Computed values

Q: What does HSE12s give for Nb2IrPt5 [I4/mmm]?
A: The lowest optical-branch frequency at the BZ center (negative for an imaginary mode) is 61.38 cm⁻¹.